DFT results

We ran GGA-PBEsol on a freestanding sheet of PtTiSTe3 (biaxial strain ε∥ = -0.75%) and found that its N(E) within ~0.2 eV of EF is 0.277 states/eV per atom, its strain energy per atom is 1.114 meV/atom and its mean normal membrane stress (tension positive) is -0.544 N/m.